Computed values

[r2SCAN + spin-orbit coupling] K3As (P63/mmc) (remark: The undoped crystal's own electrons and holes change the coefficient by 10 μV/K or more up to 10¹⁹ per cm³ at 600 K and up to 10²⁰ at 900 K, and the second set's often at heavier doping and lower temperature too. Those values, of which some even have their sign reversed, hang on the gap, and on giving electrons and holes the same relaxation time. r2SCAN usually makes a gap too narrow. HSE06 gives these bands a gap of 0.71 eV; The holes are so heavy that they may hop rather than move in bands, which the calculation assumes): undoped carriers of each sign (600 K) = 7.6e+17 per cm³, undoped carriers of each sign (900 K) = 7e+18 per cm³
[r²SCAN] BaAgF5 (P-1): strongest infrared line = 566 cm-1, strongest infrared line's intensity = 276 km/mol, total infrared intensity = 1277 km/mol, highest polar longitudinal frequency = 617 cm-1